Relaxed structures from a DFT study of one Nb atom on free-standing monolayer 1T-TiS2 with two S vacancies, one in each face and as close as they can be

They can include metastable forms and reference structures, such as a clean host or a free molecule. Learned potentials proposed many of the starting structures, and made any amorphous part.

A slab (NbS30Ti16, net moment 2 μB), relaxed in r2SCAN+rVV10:
47
Lattice="13.645 0 0 -6.8225 11.8169 0 0 0 17" pbc="T T F"
S -3.916 11.377 6.65
S 4.403 2.495 7.128
S 7.624 8.148 7.082
S 5.935 5.231 7.181
S 9.36 5.277 7.243
S -2.511 8.276 7.182
S -0.718 11.322 7.213
S 0.63 2.299 7.31
S 7.681 2.408 7.315
S -0.891 5.367 7.28
S 2.539 5.404 7.281
S 0.896 8.356 7.311
S 10.987 2.414 7.389
S 2.579 11.342 7.445
S 4.401 8.584 7.608
Ti -5.308 10.167 7.972
Ti 2.614 1.418 8.183
Ti 5.989 7.029 8.486
Ti -2.481 10.309 8.499
Ti 0.844 4.463 8.639
Ti 9.38 7.243 8.567
Ti 5.957 1.45 8.664
Ti 4.204 4.278 8.721
Ti 2.576 7.348 8.724
Ti -0.854 7.368 8.653
Ti 0.715 10.296 8.744
Ti 12.534 1.692 8.841
Ti 7.68 4.297 8.751
Ti 11.016 4.507 8.753
Ti 9.23 1.518 8.918
Ti 3.941 10.469 8.993
S 6.506 11.158 9.059
S 2.462 3.203 9.94
S 4.105 0.48 9.961
S 7.618 6.436 10.037
S -4.234 9.286 9.969
S 5.905 3.391 10.126
S 0.853 6.346 10.096
S 4.309 6.324 10.051
S -2.569 6.424 10.108
S -0.932 9.315 10.106
S 7.513 0.464 10.203
S -0.861 3.473 10.205
S 9.324 3.53 10.243
Nb -4.956 11.51 10.204
S 2.471 9.314 10.277
S 10.953 0.605 10.35

A slab (NbS30Ti16, net moment 3 μB), relaxed in r2SCAN+rVV10:
47
Lattice="13.645 0 0 -6.8225 11.8169 0 0 0 17" pbc="T T F"
S 0.841 2.423 6.913
S 4.389 2.538 6.86
S 10.992 2.495 6.928
S 7.658 8.273 6.933
S -4.304 11.338 6.909
S 7.701 2.48 6.998
S -0.872 5.419 6.978
S 5.996 5.434 7.005
S 9.371 5.408 6.986
S 2.599 5.455 6.958
S -2.564 8.351 6.973
S 0.862 8.378 7.002
S -0.796 11.346 6.956
S 4.255 8.484 7.085
S 2.65 11.268 7.075
Ti 2.788 1.602 8.108
Ti -0.933 1.684 8.247
Ti -5.822 10.173 8.25
Ti 0.873 4.464 8.305
Ti -2.512 10.343 8.312
Ti 6.088 1.48 8.41
Ti 9.413 1.455 8.411
Ti 4.326 4.531 8.42
Ti 11.019 4.484 8.416
Ti 2.518 7.348 8.391
Ti 9.395 7.306 8.421
Ti -0.874 7.382 8.381
Ti 5.969 7.426 8.417
Ti 0.794 10.336 8.404
Ti 7.679 4.432 8.46
Ti 4.082 10.251 8.7
S 4.184 0.54 9.689
S 2.557 3.357 9.683
S 7.645 0.491 9.845
S 11.142 0.577 9.837
S -0.769 3.358 9.795
S 5.973 3.452 9.823
S 9.39 3.458 9.844
S -2.535 6.414 9.843
S 0.843 6.358 9.79
S 4.243 6.384 9.841
S 7.686 6.41 9.844
S -0.895 9.364 9.797
S 6.065 9.376 9.822
S -4.302 9.475 9.8
S 2.479 9.311 9.974
Nb 6.549 11.666 10.14

A slab (NbS30Ti16, net moment 3 μB), relaxed in r2SCAN+rVV10:
47
Lattice="13.645 0 0 -6.8225 11.8169 0 0 0 17" pbc="T T F"
S 0.901 2.93 6.413
S 4.575 2.647 6.843
S 10.952 2.439 7.075
S -1.001 5.57 7.095
S 2.695 5.634 7.069
S 7.604 2.497 7.176
S 6.096 5.508 7.276
S 9.342 5.492 7.33
S 0.876 8.444 7.34
S -2.654 8.443 7.412
S -0.9 11.221 7.383
S 4.37 8.44 7.514
S 7.632 8.448 7.594
S 2.824 11.279 7.642
S -5.633 11.809 7.647
Ti 2.575 1.931 7.726
Ti -0.565 1.73 7.791
Ti 0.869 4.696 8.25
Ti 9.12 1.602 8.524
Ti 11.063 4.372 8.528
Ti 4.334 4.516 8.485
Ti 5.78 1.499 8.582
Ti -0.822 7.322 8.68
Ti 2.524 7.333 8.731
Ti 7.652 4.485 8.759
Ti 0.911 10.349 8.8
Ti -4.224 7.318 8.905
Ti -2.372 10.168 8.919
Ti 5.956 7.233 8.953
Ti 4.194 10.014 9.143
Ti 7.492 10.03 9.244
S 12.564 0.052 9.64
S 3.732 0.588 9.614
S 2.469 3.371 9.624
S -0.593 3.184 9.659
Nb 1.142 1.279 9.819
S 7.586 0.606 10.04
S 9.47 3.339 10.04
S 5.859 3.4 10.007
S 0.828 6.278 10.039
S -2.488 6.242 10.12
S 4.169 6.207 10.155
S 7.737 6.247 10.3
S -0.791 9.304 10.262
S -4.236 9.381 10.335
S 2.446 9.247 10.37
S 5.884 9.002 10.587

A slab (NbS30Ti16, net moment 1 μB), relaxed in r2SCAN+rVV10:
47
Lattice="13.645 0 0 -6.8225 11.8169 0 0 0 17" pbc="T T F"
S 10.525 2.824 6.445
S 0.9 2.61 6.681
S 7.421 2.556 6.95
S -1.013 5.585 6.926
S 2.537 5.412 7.017
S 5.903 5.475 7.138
S 9.112 5.636 7.081
S 0.812 8.378 7.125
S 4.262 8.305 7.187
S 2.7 11.268 7.173
Ti 12.433 2.079 7.336
S 4.296 2.382 7.268
S -0.943 11.234 7.332
S -2.68 8.54 7.352
S 7.6 8.498 7.358
Ti 9.11 1.627 8.08
Ti 10.861 4.597 8.25
S -4.414 11.711 8.226
S 5.88 11.758 8.24
Ti 0.707 4.596 8.276
Ti 4.251 4.547 8.43
Ti 2.422 7.297 8.537
Ti -0.903 7.366 8.533
Ti 6.222 1.371 8.628
Ti 7.56 4.544 8.595
Ti 4.131 10.024 8.626
Ti 0.918 10.294 8.58
Ti -4.249 7.382 8.728
Ti 5.886 7.319 8.753
Nb 0.858 1.645 8.883
Ti 7.645 10.027 8.978
Ti -2.363 10.292 9.012
Ti 3.578 1.691 9.296
S -1.065 3.18 9.403
S 9.358 3.379 9.691
S 8.026 0.533 9.903
S -2.56 6.278 9.95
S 0.74 6.318 9.916
S 2.201 3.412 9.978
S 5.786 3.404 9.952
S 4.121 6.28 10.018
S 7.62 6.299 10.114
S -0.695 9.219 10.145
S 2.53 9.237 10.054
S 5.836 9.283 10.227
S -4.284 9.241 10.318
S 4.846 0.288 10.555

A slab (NbS30Ti16, net moment 3 μB), relaxed in r2SCAN+rVV10:
47
Lattice="13.645 0 0 -6.8225 11.8169 0 0 0 17" pbc="T T F"
S 7.749 8.192 6.457
S -2.466 8.415 6.72
S 6.015 5.196 6.754
S 0.892 8.372 6.754
S 4.308 8.41 6.768
S -0.885 11.368 6.814
S 2.633 11.373 6.844
S 7.736 2.385 6.928
S 9.528 5.228 6.874
S 4.074 2.327 7.048
S -0.707 5.304 7.023
S 2.493 5.298 6.95
S 1.214 0.445 7.078
S 11.699 2.17 7.751
Ti -5.722 10.015 7.778
Ti 6.022 7.116 7.936
Ti -4.109 7.258 8.006
Ti 2.629 7.385 8.15
Ti -0.778 7.474 8.187
Ti 0.848 10.336 8.18
Ti 5.994 1.504 8.312
Ti 7.805 4.335 8.317
Ti 4.238 4.364 8.31
Ti -2.249 10.213 8.304
Ti 3.913 10.151 8.32
Ti 9.342 1.375 8.39
Ti -2.395 4.594 8.492
Ti 0.895 4.83 8.68
Ti 2.621 1.529 8.767
Nb 13.15 0.381 8.901
S 6.153 9.779 9.196
S -4.279 9.415 9.374
S 7.696 6.481 9.467
S 4.416 6.471 9.55
S 7.649 0.451 9.735
S 6.021 3.428 9.708
S -2.601 6.624 9.688
S 2.44 9.248 9.72
S -0.755 9.337 9.728
S 4.304 0.37 9.769
S 0.954 6.722 9.818
S 9.441 3.42 9.86
S 2.594 3.575 9.886
S 10.913 0.109 10.076
Ti 11.494 2.369 10.101
S -0.753 4.128 10.305
S 0.848 1.03 10.543

A slab (NbS30Ti16, net moment 3 μB), relaxed in r2SCAN+rVV10:
47
Lattice="13.645 0 0 -6.8225 11.8169 0 0 0 17" pbc="T T F"
S 7.574 2.445 6.678
S 4.134 2.434 6.789
S 9.359 5.438 6.804
S 1.009 8.366 6.795
S -2.501 8.453 6.843
S -0.81 11.262 6.802
S 11.065 2.545 6.885
S 5.952 5.274 6.857
S -0.754 5.491 6.932
S 7.622 8.188 6.852
S 3.221 11.312 6.897
S 2.501 5.329 6.987
S 4.378 8.246 6.977
S -5.658 11.618 7.062
Nb 12.392 0.527 7.392
S 0.308 2.479 7.548
Ti 9.156 1.484 7.957
Ti 5.915 1.433 8.2
Ti 2.557 1.675 8.217
Ti -2.567 4.876 8.245
Ti -4.186 7.358 8.239
Ti -0.689 7.496 8.213
Ti 1.041 10.344 8.186
Ti 7.647 4.394 8.251
Ti 2.593 7.252 8.275
Ti -2.266 10.25 8.339
Ti 4.274 4.403 8.351
Ti 5.986 7.048 8.433
Ti 7.61 9.79 8.389
Ti 0.771 4.506 8.621
Ti 4.359 9.908 8.57
Ti 11.959 2.429 9.166
S 4.064 0.444 9.503
S 7.775 0.528 9.562
S 9.664 3.255 9.575
S -4.204 9.398 9.636
S 11.86 0.238 9.715
S 6.024 3.326 9.674
S 7.807 6.239 9.727
S -2.505 6.633 9.733
S -0.695 9.448 9.704
S 2.553 3.371 9.81
S 4.223 6.279 9.812
S 0.891 6.634 9.792
S 2.52 9.334 9.772
S 6.05 9.063 9.924
S -0.803 4.151 10.322

A slab (NbS30Ti16, net moment 1 μB), relaxed in r2SCAN+rVV10:
47
Lattice="13.645 0 0 -6.8225 11.8169 0 0 0 17" pbc="T T F"
S -3.959 11.068 6.657
S 4.302 2.561 6.839
S 7.744 8.243 6.839
S 6.07 5.506 6.928
S 7.765 2.548 6.975
S -2.446 8.273 7.042
S -0.687 11.335 6.989
Nb 11.524 0.439 7.099
S 9.421 5.442 7.102
S 4.233 8.438 7.102
S 2.556 11.262 7.124
S 11.251 2.757 7.153
S 0.861 8.375 7.209
S 0.257 0.394 7.302
S 2.417 5.333 7.326
S -0.826 5.471 7.325
Ti 2.851 1.212 7.92
Ti -5.729 10.073 8.098
Ti 6.025 1.544 8.332
Ti 4.49 4.651 8.26
Ti -2.416 10.292 8.319
Ti 6.02 7.442 8.439
Ti 9.281 1.557 8.479
Ti 7.749 4.491 8.508
Ti -4.185 7.346 8.48
Ti 2.522 7.383 8.625
Ti -0.857 7.588 8.648
Ti 0.843 10.423 8.578
Ti 4.129 10.055 8.749
Ti -0.775 2.096 8.804
Ti -2.606 4.665 8.762
Ti 0.715 4.851 8.891
S 1.539 2.628 9.284
S 11.297 0.544 9.562
S 4.177 0.56 9.631
S -4.251 9.484 9.727
S 6.191 9.544 9.68
S 5.878 3.499 9.762
S 7.625 0.593 9.898
S 4.358 6.381 9.868
S 7.691 6.466 9.874
S 9.274 3.485 9.963
S -0.875 9.524 9.995
S -2.618 6.625 10.086
S 2.469 9.369 10.113
S 0.853 6.647 10.237
S -1.049 3.808 10.343

A slab (NbS30Ti16, net moment 1 μB), relaxed in r2SCAN+rVV10:
47
Lattice="13.645 0 0 -6.8225 11.8169 0 0 0 17" pbc="T T F"
S 0.874 2.807 6.81
S 7.629 7.855 6.771
S 11.003 2.5 6.937
S 4.386 2.476 7.023
S 2.681 5.535 7.039
S 6.01 5.308 7.104
S 9.344 5.264 7.062
S -0.904 5.626 7.097
S 7.651 2.34 7.191
S 0.801 8.406 7.247
S 4.316 8.446 7.159
S 2.58 11.249 7.225
S -3.001 8.757 7.277
S -0.934 11.256 7.345
S 0.924 0.107 7.759
Ti -5.25 9.644 8.014
Ti 2.612 1.765 8.245
Ti -0.898 1.851 8.17
Ti 0.912 4.55 8.353
Ti -2.576 4.465 8.462
Ti 4.349 4.561 8.526
Ti 2.605 7.363 8.532
Ti 6.121 7.445 8.463
Ti 5.857 1.437 8.642
Ti 9.321 1.413 8.599
Ti 7.649 4.284 8.582
Ti 9.433 7.041 8.569
Ti -0.724 7.322 8.712
Ti 4.102 10.221 8.671
Ti 0.815 10.336 8.696
Ti -2.423 10.318 9.003
S 11.453 0.494 9.649
S 6.436 9.583 9.583
S -0.775 3.431 9.783
S 2.499 3.47 9.805
S 9.429 3.385 9.944
S 7.662 6.318 9.943
S 4.326 6.421 9.936
S 3.913 0.62 9.991
S 5.928 3.444 10.001
S -2.509 6.299 10.002
S 0.919 6.398 9.99
Nb -5.081 11.215 9.953
S 7.709 0.508 10.072
S 2.629 9.324 10.101
S -4.164 9.066 10.182
S -0.769 9.279 10.229

A slab (NbS30Ti16, net moment 1 μB), relaxed in r2SCAN+rVV10:
47
Lattice="13.645 0 0 -6.8225 11.8169 0 0 0 17" pbc="T T F"
S 7.642 7.805 6.718
S 0.863 2.859 6.821
S 11.028 2.382 7.137
S 4.315 2.489 7.054
S 5.974 5.264 7.088
S 9.352 5.255 7.14
S -0.955 5.617 7.13
S 2.639 5.593 7.056
S 7.529 2.384 7.155
S 4.299 8.496 7.189
S 0.809 8.479 7.282
S -2.926 8.697 7.37
S -0.963 11.262 7.409
S 2.742 11.337 7.421
S -5.811 11.794 7.418
Ti -5.233 9.561 7.912
Ti -0.735 1.789 8.235
Ti 2.514 1.821 8.23
Ti 0.85 4.625 8.4
Ti 6.074 7.361 8.391
Ti 9.085 1.557 8.535
Ti 7.56 4.361 8.63
Ti 11.051 4.39 8.559
Ti 4.277 4.55 8.556
Ti 2.58 7.383 8.554
Ti 5.821 1.486 8.689
Ti 9.406 7.008 8.661
Ti -0.782 7.369 8.684
Ti 4.252 10.201 8.797
Ti 0.906 10.396 8.769
Ti -2.339 10.314 9.06
S 6.462 9.351 9.563
S -0.739 3.452 9.826
S 2.46 3.505 9.818
Nb -5.623 11.315 9.821
S 12.323 0.27 9.923
S 4.308 6.437 9.932
S 3.639 0.535 9.98
S 9.389 3.364 9.997
S 5.834 3.46 10.048
S 7.621 6.306 9.999
S 0.9 6.471 9.997
S 7.642 0.571 10.115
S -2.515 6.312 10.05
S -4.272 9.262 10.143
S 2.691 9.356 10.174
S -0.739 9.306 10.282

A slab (NbS30Ti16, net moment 1 μB), relaxed in r2SCAN+rVV10:
47
Lattice="13.645 0 0 -6.8225 11.8169 0 0 0 17" pbc="T T F"
S 9.425 5.081 6.458
S 7.553 8.229 6.543
S 0.954 2.645 6.621
S 6.058 5.27 6.639
S 11.117 2.312 6.721
S 2.646 5.555 6.728
S 4.413 2.427 6.765
S -0.82 5.6 6.761
S 7.735 2.258 6.905
S 4.189 8.544 6.94
S 0.738 8.445 7.07
S 2.542 11.223 7.103
S -0.986 11.244 7.303
S -3.259 9.085 7.404
Ti 9.373 6.97 7.687
S -5.779 11.723 7.822
Ti 5.936 7.195 7.941
Ti -0.749 1.68 8.029
Ti 2.709 1.824 8.077
Ti 7.747 4.211 8.113
Ti -2.482 4.397 8.063
Ti 0.899 4.496 8.069
Ti 4.368 4.487 8.127
Ti 2.595 7.305 8.26
Ti 9.585 1.397 8.358
Ti 6.101 1.423 8.5
Ti -0.704 7.251 8.492
Ti 8.148 9.309 8.616
Ti 0.832 10.323 8.612
Ti 4.025 10.195 8.651
Ti -2.415 10.419 9.083
S -2.697 6.395 9.42
S 7.831 6.605 9.369
S -0.725 3.432 9.521
S 2.59 3.545 9.554
S 9.474 3.482 9.586
S 6.085 3.59 9.639
S 4.333 6.363 9.588
S 11.472 0.493 9.653
S 0.938 6.333 9.741
S 5.946 9.127 9.708
S 4.144 0.835 9.794
S 7.756 0.563 9.917
S 2.538 9.228 10.002
Nb 6.91 11.264 9.961
S -0.811 9.209 10.115
S -4.516 10.182 10.542

A slab (NbS30Ti16, net moment 1 μB), relaxed in r2SCAN+rVV10:
47
Lattice="13.645 0 0 -6.8225 11.8169 0 0 0 17" pbc="T T F"
S 7.706 2.429 6.626
S 4.234 2.455 6.645
S -0.843 5.381 6.633
S 6.024 5.472 6.625
S 11.192 2.383 6.748
S 9.426 5.43 6.653
S 2.586 5.455 6.652
S 0.921 8.367 6.718
S -0.831 11.229 6.731
S 0.821 2.342 6.788
S -2.528 8.419 6.761
S 2.721 11.273 6.831
S 4.349 8.53 6.905
S 7.693 8.575 6.863
Ti 6.039 1.424 8.032
Ti 0.849 4.491 8.034
Ti 4.358 4.487 8.019
Ti 9.396 1.464 8.089
Ti 7.716 4.383 8.057
Ti 11.059 4.425 8.065
Ti -4.173 7.315 8.135
Ti -0.762 7.275 8.079
Ti 2.589 7.35 8.092
Ti 5.986 7.28 8.149
Ti 2.638 1.809 8.188
Ti 0.921 10.326 8.164
Ti -2.224 10.15 8.33
Ti -0.891 1.603 8.379
Ti 4.12 10.303 8.528
Ti 7.649 9.973 8.673
S 4.216 0.449 9.363
S 6 3.429 9.432
S 1.05 0.416 9.453
S 7.618 0.525 9.528
S 9.369 3.498 9.49
S -2.504 6.343 9.526
S 4.277 6.314 9.527
S 7.726 6.324 9.502
S 0.907 6.367 9.528
S -0.827 3.505 9.622
S 2.614 3.562 9.557
S -4.104 9.247 9.702
S -0.696 9.232 9.667
S 2.501 9.272 9.744
S 10.855 0.682 9.753
S 5.952 9.04 9.973
Nb 5.917 11.344 10.375

A slab (NbS30Ti16, net moment 1 μB), relaxed in r2SCAN+rVV10:
47
Lattice="13.645 0 0 -6.8225 11.8169 0 0 0 17" pbc="T T F"
S 1.152 2.856 6.596
S 10.853 2.447 6.927
S 4.432 2.586 6.972
S -0.873 5.437 7.086
S 2.726 5.595 7.114
S 7.63 2.439 7.2
S 6.069 5.434 7.19
S 9.343 5.393 7.18
S -0.832 11.22 7.221
S -2.538 8.354 7.271
S 0.946 8.361 7.257
S 7.707 8.335 7.353
S 2.689 11.251 7.359
S 4.41 8.556 7.529
Ti -0.701 1.929 7.646
S 0.862 0.098 7.955
Ti 2.669 1.863 8.182
Ti 0.976 4.587 8.354
Ti 11.02 4.421 8.488
Ti 5.946 1.405 8.557
Ti 9.294 1.457 8.595
Ti 4.349 4.485 8.584
Ti -0.746 7.24 8.6
Ti 7.687 4.338 8.695
Ti 5.982 7.144 8.696
Ti -4.144 7.207 8.715
Ti 2.616 7.374 8.685
Ti 0.861 10.298 8.688
Ti -2.241 10.1 8.773
Ti 7.814 9.861 8.975
Ti 3.986 10.307 9.081
S 3.95 0.456 9.619
S -0.696 3.108 9.641
S 2.534 3.418 9.827
Nb 13.045 0.562 9.94
S 7.565 0.518 10.036
S 5.947 3.375 10.015
S 9.449 3.431 10.011
S -2.437 6.235 10.045
S 0.918 6.305 10.015
S 4.3 6.341 10.13
S 7.708 6.331 10.119
S -4.064 9.24 10.202
S -0.741 9.22 10.177
S 2.431 9.254 10.305
S 10.737 0.528 10.363
S 6.049 9.83 10.404

A slab (NbS30Ti16, net moment 3 μB), relaxed in r2SCAN+rVV10:
47
Lattice="13.645 0 0 -6.8225 11.8169 0 0 0 17" pbc="T T F"
S 11.09 2.64 6.524
S 1.909 11.494 6.479
S 0.932 2.856 6.582
S 7.696 2.686 6.766
S 4.33 2.55 6.893
S -0.796 5.596 6.94
S 9.443 5.527 7.039
S 2.71 5.63 7.07
S 6.125 5.577 7.134
S 4.611 8.41 7.06
S 1.066 8.459 7.193
S 0.822 0.007 7.281
S -2.492 8.397 7.335
S -1.299 11.358 7.343
S 7.911 8.59 7.537
Ti 3.183 10.086 7.744
Ti -0.868 1.685 7.766
Ti 9.468 1.418 7.931
Nb 6.029 10.185 7.949
Ti 2.494 1.819 8.032
Ti 6.238 1.711 8.172
Ti -2.534 4.449 8.271
Ti 0.89 4.509 8.281
Ti 4.38 4.51 8.431
Ti 7.842 4.489 8.467
Ti 0.559 10.456 8.522
Ti -0.729 7.254 8.576
S 11.267 0.071 8.725
Ti 2.557 7.278 8.745
Ti -4.106 7.278 8.755
Ti 6.16 7.268 8.779
Ti -2.367 10.037 8.963
Ti -5.41 10.105 9.389
S -0.752 3.136 9.514
S 7.798 0.664 9.629
S 9.564 3.264 9.61
S 3.021 0.065 9.652
S 2.568 3.376 9.689
S 6.032 3.352 9.787
S 2.555 9.47 9.84
S -2.321 6.1 9.95
S 0.941 6.275 10.002
S 4.353 6.387 10.03
S 7.8 6.177 10.107
S -0.658 9.257 10.192
S 6.174 9.456 10.229
S -3.88 8.838 10.521

A slab (NbS30Ti16, net moment 3 μB), relaxed in r2SCAN+rVV10:
47
Lattice="13.645 0 0 -6.8225 11.8169 0 0 0 17" pbc="T T F"
S 10.875 2.834 6.444
S 0.439 1.421 6.459
S 7.451 2.612 6.604
S 4.162 2.469 6.676
S -0.823 5.588 6.763
S 5.819 5.532 6.938
S 2.498 5.606 6.899
S 9.199 5.645 6.851
S -2.702 8.41 7.003
S 0.897 8.555 6.953
S -0.997 11.201 6.953
Nb 6.372 10.751 7.174
S 4.519 8.736 7.289
S -4.692 11.039 7.343
S 7.518 8.487 7.364
S 3.975 11.789 7.503
Ti 9.167 1.847 7.858
Ti 12.395 1.804 7.86
Ti 2.667 1.469 8.01
Ti -2.629 4.644 8.063
Ti 5.931 1.456 8.154
Ti 7.534 4.524 8.246
Ti 4.17 4.477 8.277
Ti 0.793 4.808 8.298
Ti -0.939 7.456 8.292
Ti 2.558 7.605 8.403
Ti 9.414 7.285 8.537
Ti -2.735 10.257 8.497
Ti 0.553 10.278 8.483
Ti 5.901 7.183 8.693
Ti 4.54 10.116 9.208
Ti 7.674 9.896 9.282
S 13.156 0.033 9.438
S 7.845 0.577 9.378
S 2.294 3.287 9.408
S -0.924 3.454 9.407
S 9.386 3.409 9.479
S 4.12 0.602 9.615
S 5.857 3.395 9.608
S 4.061 6.236 9.839
S -2.495 6.343 9.764
S 0.806 6.489 9.769
S 7.714 6.191 9.906
S -0.924 9.353 9.887
S 2.43 9.425 9.94
S -4.004 9.161 10.215
S 5.991 8.863 10.556

A slab (NbS30Ti16, net moment 1 μB), relaxed in r2SCAN+rVV10:
47
Lattice="13.645 0 0 -6.8225 11.8169 0 0 0 17" pbc="T T F"
S 4.199 8.138 6.577
S -3.984 11.22 6.606
S 4.427 2.474 6.663
S 7.497 8.567 6.677
S 5.95 5.392 6.782
S 9.348 5.451 6.841
S -2.508 8.312 6.751
S -0.599 11.336 6.839
S 7.799 2.489 6.901
S -0.849 5.408 6.884
S 2.488 5.434 6.86
S 0.911 8.478 6.891
S 11.044 2.501 7.096
Nb 5.365 10.127 7.226
S 3.083 11.286 7.392
S 0.167 0.51 7.508
Ti 2.942 1.355 7.928
Ti -5.584 10.259 8.104
Ti -2.396 10.292 8.14
Ti 4.272 4.416 8.201
Ti -4.208 7.361 8.247
Ti 2.656 7.444 8.239
Ti 5.885 7.379 8.187
Ti -0.865 7.48 8.215
Ti 6.147 1.486 8.251
Ti 7.612 4.555 8.291
Ti -2.642 4.595 8.36
Ti 0.822 4.758 8.367
Ti 0.853 10.301 8.382
Ti 9.246 1.674 8.564
Ti 12.31 1.72 8.779
S 2.38 3.185 9.29
S 4.263 0.495 9.54
S 6.077 9.558 9.485
Ti 3.967 10.623 9.454
S 4.269 6.383 9.639
S 7.645 6.515 9.625
S -4.131 9.401 9.64
S 5.901 3.491 9.653
S -2.573 6.55 9.72
S 0.849 6.481 9.736
S -0.812 9.355 9.711
S 7.612 0.497 9.823
S -0.82 3.641 9.817
S 9.287 3.657 9.825
S 2.381 9.118 10.019
S 10.943 0.893 10.423

A slab (NbS30Ti16, net moment 3 μB), relaxed in r2SCAN+rVV10:
47
Lattice="13.645 0 0 -6.8225 11.8169 0 0 0 17" pbc="T T F"
S 7.928 2.529 6.528
S 9.51 5.409 6.618
S 6.092 5.503 6.588
S -2.439 8.217 6.558
S 0.751 2.476 6.688
S 2.583 5.347 6.734
S -0.775 5.387 6.736
S 0.928 8.323 6.722
S 7.782 8.469 6.739
S -0.84 11.366 6.662
S 4.251 2.369 6.81
S 11.214 2.486 6.779
S 4.29 8.449 6.766
S 2.693 11.287 6.773
S -4.182 11.35 6.831
Ti 6.313 1.674 7.798
Ti 4.518 4.521 7.902
Ti -2.408 10.034 7.853
Ti 9.567 1.482 8.135
Ti 2.287 1.578 8.063
Ti 7.863 4.52 8.084
Ti -4.176 7.24 8.082
Ti 2.586 7.232 8.087
Ti -0.737 7.281 8.116
Ti 6.048 7.509 8.107
Ti 0.773 10.359 8.072
Ti -2.468 4.45 8.171
Ti 0.821 4.386 8.297
Ti -5.563 10.195 8.32
Ti -0.805 1.821 8.435
Ti 4.008 10.176 8.36
S 7.635 0.57 9.415
S 6.061 3.421 9.373
S 11.183 0.462 9.54
S 9.384 3.451 9.537
S 4.381 6.356 9.458
S 7.729 6.423 9.502
S -0.851 9.36 9.487
S 6.036 9.432 9.458
S 0.87 0.368 9.614
S 2.827 3.414 9.579
S 0.931 6.425 9.612
S -2.519 6.457 9.558
S -3.985 9.314 9.597
S 2.464 9.283 9.651
S -1.003 3.703 9.847
Nb 0.892 2.537 10.472

A slab (NbS30Ti16, net moment 1 μB), relaxed in r2SCAN+rVV10:
47
Lattice="13.645 0 0 -6.8225 11.8169 0 0 0 17" pbc="T T F"
S 10.641 2.79 6.66
S 1.115 2.472 6.92
S 4.632 2.734 6.921
S 7.561 2.616 7.041
S -0.903 5.503 7.057
S 2.62 5.487 7.129
S 9.242 5.603 7.2
S 0.813 8.373 7.215
S -0.96 11.32 7.249
S 5.992 5.546 7.289
S 4.266 8.315 7.339
S -2.674 8.456 7.313
S 2.675 11.27 7.298
Ti -1.054 2.056 7.546
S 7.561 8.404 7.45
S -4.689 11.415 7.737
Ti 3.205 1.582 8.194
Ti 9.164 1.625 8.244
Ti 0.846 4.523 8.398
Ti 10.982 4.48 8.421
Ti 6.119 1.514 8.618
Ti 4.281 4.453 8.6
Ti -0.878 7.364 8.587
Ti 0.81 10.341 8.628
S 5.721 11.8 8.606
Ti 7.627 4.533 8.708
Ti 2.417 7.285 8.658
Ti -4.214 7.342 8.778
Ti 4.05 10.027 8.782
Ti -2.472 10.31 8.812
Ti 5.841 7.263 8.914
Ti 7.573 9.999 8.998
Nb 0.809 1.506 9.227
S -0.933 3.24 9.624
S 2.508 3.232 9.805
S 7.826 0.567 9.944
S 9.429 3.349 9.856
S 4.338 0.597 10.009
S 5.974 3.47 10.04
S -2.538 6.314 10.039
S 0.761 6.283 10.023
S -0.846 9.33 10.12
S 4.119 6.291 10.16
S 7.675 6.333 10.205
S 2.421 9.28 10.166
S 5.804 9.243 10.34
S -4.296 9.322 10.287

A slab (NbS30Ti16, net moment 3 μB), relaxed in r2SCAN+rVV10:
47
Lattice="13.645 0 0 -6.8225 11.8169 0 0 0 17" pbc="T T F"
S 5.516 11.572 6.451
S 10.462 2.712 6.716
S 1.276 2.431 6.918
Ti -0.961 3.073 6.91
S 2.433 11.365 7.119
S 7.356 2.546 7.188
S -0.864 5.373 7.165
S 4.354 8.272 7.238
S 4.42 2.521 7.284
S 5.943 5.33 7.284
S 2.616 5.426 7.263
S 9.21 5.569 7.322
S 0.844 8.327 7.304
S -2.636 8.406 7.545
S -0.983 11.235 7.46
S 7.634 8.418 7.635
S -4.72 11.391 7.802
Nb -0.086 0.625 8.087
Ti 4.198 10.316 8.229
Ti 9.021 1.646 8.328
Ti 10.852 4.38 8.52
Ti 0.963 4.429 8.599
Ti 2.901 1.695 8.68
Ti 5.929 7.064 8.716
Ti -0.83 7.239 8.705
Ti 2.525 7.392 8.697
Ti 0.937 10.347 8.7
Ti 7.561 4.423 8.827
Ti 4.272 4.452 8.828
Ti 5.943 1.432 8.852
Ti 9.415 7.205 9.007
Ti -2.342 10.169 9.075
Ti 7.836 9.978 9.223
S -0.898 2.777 9.254
S 5.832 10.998 9.918
S 9.401 3.273 9.991
S 2.779 9.463 9.958
S 7.813 0.5 10.062
S -2.465 6.185 10.137
S 0.893 6.319 10.076
S 4.21 0.485 10.232
S 2.474 3.401 10.156
S 4.235 6.456 10.192
S 5.946 3.422 10.256
S 7.597 6.35 10.294
S -0.677 9.22 10.26
S -4.145 9.216 10.549

A slab (NbS30Ti16, net moment 5 μB), relaxed in r2SCAN+rVV10:
47
Lattice="13.645 0 0 -6.8225 11.8169 0 0 0 17" pbc="T T F"
S -4.213 11.329 6.743
S 4.316 2.509 6.804
S -2.539 8.342 6.81
S 7.671 8.386 6.836
S -0.735 11.377 6.79
S 7.757 2.518 6.873
S 5.974 5.412 6.936
S 9.402 5.427 6.946
S 0.86 8.379 6.889
S 2.471 5.371 7.007
S 4.271 8.376 6.981
S 2.724 11.255 7.017
S -0.783 5.392 7.074
S 11.252 2.608 7.151
Nb 11.784 0.299 7.436
Ti -2.404 10.359 8.112
Ti 2.886 1.406 8.177
Ti -5.72 10.176 8.213
Ti 6.114 1.521 8.258
Ti 4.266 4.463 8.347
Ti -4.228 7.348 8.278
Ti 2.496 7.352 8.327
Ti -0.878 7.563 8.286
Ti 0.868 10.372 8.303
S 0.414 0.831 8.425
Ti 9.316 1.513 8.396
Ti 7.692 4.444 8.384
Ti 5.98 7.313 8.361
Ti -2.553 4.671 8.504
Ti 0.831 4.78 8.668
Ti 4.012 9.932 8.692
Ti 12.284 2.066 9.266
S 4.307 0.485 9.639
S 2.473 3.286 9.59
S 6.112 9.497 9.611
S 5.98 3.441 9.73
S -4.204 9.443 9.659
S -0.896 9.446 9.706
S 10.976 0.287 9.838
S 7.613 0.491 9.755
S 9.407 3.466 9.827
S 4.277 6.386 9.77
S 7.701 6.449 9.757
S -2.6 6.637 9.817
S 0.832 6.634 9.913
S 2.287 9.235 9.942
S -0.873 4.033 10.257
